Simulation summary

We ran HSE06 on Ti replacing Zr (TiZr) in Sc3ZrGe2C2 [P3m1, no. 156] (1-in-4 replacement) and found that its substitution energy is 0.10 eV.